DFT results

r²SCAN predicts that As substituting for Si at the (112)[1-10] symmetric tilt grain boundary in C11b MoSi2 (substituting on the most compressed Si site, one solute atom per 0.82 nm²) (remark: not checked against measurements) has a segregation energy relative to a substitutional site in bulk MoSi₂ (negative = favorable segregation) of 0.08 eV.